ordered Ba₀.₅Sr₀.₅Al₀.₅Ga₃.₅ (space group Cm) by DFT (r2SCAN) (remark: doubtful: it includes the strain energy of another functional's geometry) => energy of mixing from BaSrGa8 and BaSrAl8 in the C2/m structure -12.86 meV/atom